Computed values

Formula & System & Functional & Remark & Charge state of lowest formation energy with E_F at the silicon valence band edge [e] & Defect charge state with the Fermi level at the Si conduction band edge [e] \\
\hline
B at the Si site with added H near the SiO2/Si(001) interface, interface structure 2 & in the silicon, 2.8 Å away from interface 1 & TASK & one site in one model; shallow levels aren't counted & 0.00 & -1 \\
near-interfacial oxygen vacancy in the Si4O5N2/Si(001) system & depth in a-Si4O5N2 = 4.7 Å, relative to interface 1 & TASK & one site in one model; shallow levels aren't counted; the defect moves or rebonds away from this site; its rebonding leaves an atom further out short of a bond & 1 & 0.00 \\